CoCu$_2$ (Fm$\bar{3}$m) by MEAM (force field) → Voigt–Reuss–Hill shear modulus 49.21 GPa, modulus of elasticity (Hill average) 127.5 GPa, elastic constant C$_{11}$ 162.2 GPa, elastic constant C$_{12}$ 75.10 GPa, elastic constant C$_{44}$ 53.41 GPa, ν$_H$ 0.296
Al2InGa3As2N4 (P1) by PET-MAD-S 1.6 (machine-learned potential) → Voigt–Reuss–Hill shear modulus 71.39 GPa, modulus of elasticity (Hill average) 181.3 GPa, Γ-point frequency of the computational cell's topmost phonon branch 690.5 1/cm, enthalpy of mixing ΔH$_{mix}$ from the P31m end members Al$_2$InGa$_3$As$_6$ and Al$_2$InGa$_3$N$_6$ 203.2 meV atom⁻¹, ν$_H$ 0.270, polycrystalline longitudinal elastic wave velocity v$_l$ 6.436 km s⁻¹
ordered Sn$_{0.375}$Si$_{0.125}$Ge$_{0.5}$ (P$\bar{4}$3m) by GFN1-xTB (tight binding) → Voigt–Reuss–Hill shear modulus 23.77 GPa, modulus of elasticity (Hill average) 63.92 GPa, enthalpy of mixing ΔH$_{mix}$ from the F$\bar{4}$3m end members SiGe and SnGe -22.82 meV atom⁻¹, ν$_H$ 0.344, H$_V$ (empirical estimate) 3.590 GPa, polycrystalline longitudinal elastic wave velocity v$_l$ 4.369 km s⁻¹
ordered Zn$_{0.75}$Hg$_{0.25}$Te (P$\bar{4}$3m) by MACE-MPA-0 (machine-learned potential) → Voigt–Reuss–Hill shear modulus 17.67 GPa, modulus of elasticity (Hill average) 46.42 GPa, enthalpy of mixing ΔH$_{mix}$ from the F$\bar{4}$3m end members HgTe and ZnTe 13.73 meV atom⁻¹, ν$_H$ 0.314, polycrystalline longitudinal elastic wave velocity v$_l$ 3.301 km s⁻¹, v$_t$ (polycrystal) 1.720 km s⁻¹
ZrTiSi2 (P21/m) by PET-MAD-S 1.6 (machine-learned potential) → Voigt–Reuss–Hill shear modulus 93.55 GPa, modulus of elasticity (Hill average) 227.5 GPa
ordered Cd$_{0.6}$Hg$_{0.4}$Se$_{0.2}$Te$_{0.8}$ (I$\bar{4}$m2) by PBE → Voigt–Reuss–Hill shear modulus 13.25 GPa, modulus of elasticity (Hill average) 35.44 GPa, elastic constant C$_{11}$ 58.45 GPa, elastic constant C$_{12}$ 20.86 GPa, elastic constant C$_{13}$ 30.91 GPa, elastic constant C$_{33}$ 45.46 GPa
SrPbTi$_2$O$_6$ (Fm$\bar{3}$m) by PBE → Voigt–Reuss–Hill shear modulus 98.77 GPa, modulus of elasticity (Hill average) 248.5 GPa, Γ-point frequency of the computational cell's topmost phonon branch 781.2 1/cm, ν$_H$ 0.258, polycrystalline longitudinal elastic wave velocity v$_l$ 6.809 km s⁻¹, v$_t$ (polycrystal) 3.890 km s⁻¹
In3Ga2P3As2 (Imm2) by PET-OMAD-S (machine-learned potential) → Voigt–Reuss–Hill shear modulus 31.53 GPa, modulus of elasticity (Hill average) 81.30 GPa
ordered In$_{0.4}$Ga$_{0.4}$Al$_{0.2}$P (R3m) by SevenNet-l3i5 (machine-learned potential) → Voigt–Reuss–Hill shear modulus 35.41 GPa, modulus of elasticity (Hill average) 89.07 GPa, elastic constant C$_{11}$ 109.8 GPa, elastic constant C$_{12}$ 34.96 GPa, elastic constant C$_{13}$ 32.74 GPa, elastic constant C$_{33}$ 131.8 GPa
ordered In$_{0.6}$Al$_{0.4}$As$_{0.4}$Sb$_{0.6}$ (Imm2) by PBE → Voigt–Reuss–Hill shear modulus 24.80 GPa, modulus of elasticity (Hill average) 63.03 GPa, ν$_H$ 0.271, H$_V$ (empirical estimate) 3.745 GPa, polycrystalline longitudinal elastic wave velocity v$_l$ 4.019 km s⁻¹, v$_t$ (polycrystal) 2.254 km s⁻¹
CoAg$_3$ (Pm$\bar{3}$m) by EAM (force field) (remark: not the ground state) → Voigt–Reuss–Hill shear modulus 46.58 GPa, modulus of elasticity (Hill average) 124.4 GPa, Γ-point frequency of the computational cell's topmost phonon branch 200.4 1/cm, mixing energy relative to Ag and Co in the Fm$\bar{3}$m structure 133.6 meV atom⁻¹, ν$_H$ 0.336, polycrystalline longitudinal elastic wave velocity v$_l$ 4.304 km s⁻¹
ordered Mn$_2$RuSi$_{0.25}$Ge$_{0.75}$ (P$\bar{4}$3m) by SevenNet-l3i5 (machine-learned potential) → Voigt–Reuss–Hill shear modulus 37.60 GPa, modulus of elasticity (Hill average) 106.6 GPa, Γ-point frequency of the computational cell's topmost phonon branch 324.2 1/cm, enthalpy of mixing ΔH$_{mix}$ from the F$\bar{4}$3m end members Mn$_2$RuSi and Mn$_2$RuGe 4.494 meV atom⁻¹, ν$_H$ 0.417, polycrystalline longitudinal elastic wave velocity v$_l$ 5.458 km s⁻¹
Zn$_2$AsI (P3m1) by PBEsol → Voigt–Reuss–Hill shear modulus 12.51 GPa, modulus of elasticity (Hill average) 33.04 GPa, elastic constant C$_{11}$ 85.12 GPa, elastic constant C$_{12}$ 38.59 GPa, elastic constant C$_{13}$ 8.40 GPa
Mg$_3$Al$_2$Si$_3$N$_8$ (Pm) by SevenNet-l3i5 (machine-learned potential) → Voigt–Reuss–Hill shear modulus 93.57 GPa, modulus of elasticity (Hill average) 237.3 GPa, Γ-point frequency of the computational cell's topmost phonon branch 1015 1/cm
ordered P$_2$Se$_{2.5}$S$_{0.5}$ (Cm) by PBE+D3(BJ) → Voigt–Reuss–Hill shear modulus 26.33 GPa, modulus of elasticity (Hill average) 61.17 GPa, Γ-point frequency of the computational cell's topmost phonon branch 362.7 1/cm
ordered Hf$_{0.5}$Zr$_{0.25}$Ti$_{0.25}$NBr (Fmm2) by PBE+D3(BJ) → Voigt–Reuss–Hill shear modulus 30.21 GPa, modulus of elasticity (Hill average) 73.25 GPa, Γ-point frequency of the computational cell's topmost phonon branch 805.8 1/cm, enthalpy of mixing ΔH$_{mix}$ from the Pmm2 end members HfZrN$_2$Br$_2$ and HfTiN$_2$Br$_2$ -0.225 meV atom⁻¹, ν$_H$ 0.212
InGaAlAs$_3$ (P3m1) by PET-OMat-S+D3(BJ) (machine-learned potential) → Voigt–Reuss–Hill shear modulus 31.78 GPa, modulus of elasticity (Hill average) 81.63 GPa, elastic constant C$_{11}$ 110.9 GPa, elastic constant C$_{12}$ 40.87 GPa, elastic constant C$_{13}$ 35.29 GPa, elastic constant C$_{33}$ 122.8 GPa
Co$_3$NiPtCu$_3$Al$_8$ (Pmm2) by MACE-MPA-0 (machine-learned potential) → Voigt–Reuss–Hill shear modulus 59.85 GPa, modulus of elasticity (Hill average) 160.2 GPa, Γ-point frequency of the computational cell's topmost phonon branch 356.2 1/cm, enthalpy of mixing ΔH$_{mix}$ from the Pmm2 end members Co$_3$Pt$_2$Cu$_3$Al$_8$ and Co$_3$Ni$_2$Cu$_3$Al$_8$ 3.623 meV atom⁻¹, ν$_H$ 0.338, polycrystalline longitudinal elastic wave velocity v$_l$ 5.945 km s⁻¹
Mn2FeCo2Ni7 (Pm) by MEAM (force field) → Voigt–Reuss–Hill shear modulus 77.70 GPa, modulus of elasticity (Hill average) 204.5 GPa, Γ-point frequency of the computational cell's topmost phonon branch 299.6 1/cm, enthalpy of mixing ΔH$_{mix}$ from the P2/m end members Mn$_3$Co$_2$Ni$_7$ and Fe$_3$Co$_2$Ni$_7$ 11.86 meV atom⁻¹, ν$_H$ 0.316, polycrystalline longitudinal elastic wave velocity v$_l$ 5.816 km s⁻¹
NbTe4 (P4/mcc) by r²SCAN → Voigt–Reuss–Hill shear modulus 24.57 GPa, modulus of elasticity (Hill average) 60.93 GPa, elastic constant C$_{11}$ 85.27 GPa, elastic constant C$_{12}$ 18.34 GPa, elastic constant C$_{13}$ 12.16 GPa, elastic constant C$_{33}$ 96.03 GPa
ordered Al$_{0.75}$In$_{0.25}$P$_{0.5}$As$_{0.25}$Sb$_{0.25}$ (Pmm2) by PET-OMat-S (machine-learned potential) → Voigt–Reuss–Hill shear modulus 34.22 GPa, modulus of elasticity (Hill average) 86.83 GPa, Γ-point frequency of the computational cell's topmost phonon branch 389.3 1/cm, enthalpy of mixing ΔH$_{mix}$ from the Pmm2 end members In$_4$P$_2$AsSb and Al$_4$P$_2$AsSb 6.611 meV atom⁻¹, ν$_H$ 0.269, H$_V$ (empirical estimate) 5.167 GPa
CdHgBeZnS4 (Cm) by PET-OMat-S+D3(BJ) (machine-learned potential) → Voigt–Reuss–Hill shear modulus 22.47 GPa, modulus of elasticity (Hill average) 60.62 GPa, Γ-point frequency of the computational cell's topmost phonon branch 576.5 1/cm, enthalpy of mixing ΔH$_{mix}$ from the P3m1 end members CdHgZn$_2$S$_4$ and CdHgBe$_2$S$_4$ -3.022 meV atom⁻¹, ν$_H$ 0.349, polycrystalline longitudinal elastic wave velocity v$_l$ 4.327 km s⁻¹
ordered AgAsS$_{1.5}$Se$_{1.5}$ (Cm) by PET-OMat-S (machine-learned potential) → Voigt–Reuss–Hill shear modulus 4.42 GPa, modulus of elasticity (Hill average) 12.21 GPa, Γ-point frequency of the computational cell's topmost phonon branch 347.1 1/cm
ordered Al$_{0.75}$In$_{0.25}$N (P$\bar{4}$3m) by PET-OMat-S+D3(BJ) (machine-learned potential) → Voigt–Reuss–Hill shear modulus 99.10 GPa, modulus of elasticity (Hill average) 251.4 GPa, enthalpy of mixing ΔH$_{mix}$ from the F$\bar{4}$3m end members AlN and InN 57.07 meV atom⁻¹, ν$_H$ 0.269, H$_V$ (empirical estimate) 14.96 GPa, polycrystalline longitudinal elastic wave velocity v$_l$ 8.338 km s⁻¹
Ti$_6$C$_5$N (C2/m) by PET-OMAD-S (machine-learned potential) → Voigt–Reuss–Hill shear modulus 160.7 GPa, modulus of elasticity (Hill average) 402.0 GPa
zincblende Si$_{0.5}$Ge$_{0.5}$ by PBEsol → Voigt–Reuss–Hill shear modulus 56.28 GPa, modulus of elasticity (Hill average) 137.3 GPa, elastic constant C$_{11}$ 137.8 GPa, elastic constant C$_{12}$ 53.63 GPa, elastic constant C$_{44}$ 68.39 GPa, ν$_H$ 0.220
Y$_4$AsO$_4$Cl (P2/m) by SevenNet-l3i5+D3(BJ) (machine-learned potential) → Voigt–Reuss–Hill shear modulus 45.76 GPa, modulus of elasticity (Hill average) 120.0 GPa, ν$_H$ 0.312
NbWTi2O8 (Immm) by SevenNet-l3i5 (machine-learned potential) → Voigt–Reuss–Hill shear modulus 71.65 GPa, modulus of elasticity (Hill average) 191.7 GPa, ν$_H$ 0.338, polycrystalline longitudinal elastic wave velocity v$_l$ 7.003 km s⁻¹, v$_t$ (polycrystal) 3.465 km s⁻¹, Debye temperature derived from elastic moduli 511.5 K
ordered Si$_{0.75}$Ge$_{0.25}$C (P$\bar{4}$3m) by CHGNet 0.3.0 (machine-learned potential) → Voigt–Reuss–Hill shear modulus 49.36 GPa, modulus of elasticity (Hill average) 135.1 GPa, enthalpy of mixing ΔH$_{mix}$ from the F$\bar{4}$3m end members SiC and GeC -16.25 meV atom⁻¹, ν$_H$ 0.369, H$_V$ (empirical estimate) 7.453 GPa, polycrystalline longitudinal elastic wave velocity v$_l$ 7.784 km s⁻¹
Cd$_{12}$Se$_9$TeS$_2$ (Cm) by PET-OMat-S (machine-learned potential) → Voigt–Reuss–Hill shear modulus 15.43 GPa, modulus of elasticity (Hill average) 41.54 GPa, Γ-point frequency of the computational cell's topmost phonon branch 254.4 1/cm, enthalpy of mixing ΔH$_{mix}$ from the Cm end members Cd$_4$Se$_3$Te and Cd$_4$Se$_3$S -2.031 meV atom⁻¹, ν$_H$ 0.346, polycrystalline longitudinal elastic wave velocity v$_l$ 3.535 km s⁻¹
Zn$_4$HfSnO$_8$ (F$\bar{4}$3m) by MACE-MPA-0 (machine-learned potential) → Voigt–Reuss–Hill shear modulus 48.37 GPa, modulus of elasticity (Hill average) 130.5 GPa, Γ-point frequency of the computational cell's topmost phonon branch 708.7 1/cm, enthalpy of mixing ΔH$_{mix}$ from the Fd$\bar{3}$m end members Zn$_2$SnO$_4$ and Zn$_2$HfO$_4$ -1.777 meV atom⁻¹, ν$_H$ 0.349, polycrystalline longitudinal elastic wave velocity v$_l$ 5.548 km s⁻¹
In$_3$SbP$_2$ (I$\bar{4}$m2) by PBE (remark: doubtful) → Voigt–Reuss–Hill shear modulus 19.92 GPa, modulus of elasticity (Hill average) 52.69 GPa, elastic constant C$_{11}$ 70.58 GPa, elastic constant C$_{12}$ 41.35 GPa, elastic constant C$_{13}$ 38.02 GPa, elastic constant C$_{33}$ 70.35 GPa